ErAl<sub>3</sub>(BO<sub>3</sub>)<sub>4</sub> [R32, no. 155] by HSE06 (remark: 4f levels left out) => calculated lowest direct bandgap 7.64 eV, calculated band gap in the presence of spin-orbit coupling 7.56 eV
Na<sub>2</sub>ZnSiTe<sub>4</sub> [I-42m, no. 121] by HSE06 => calculated lowest direct bandgap 1.17 eV
GeP<sub>4</sub>S<sub>7</sub> [P-3m1, no. 164] by HSE06+D3 => calculated lowest direct bandgap 0.42 eV, volumetric mass density 3.39 g cm⁻³, energy above the lowest-energy combination of other phases 286 meV per atom
NH<sub>4</sub>Br phase IV by HSE06 => calculated lowest direct bandgap 5.51 eV, calculated band gap in the presence of spin-orbit coupling 5.34 eV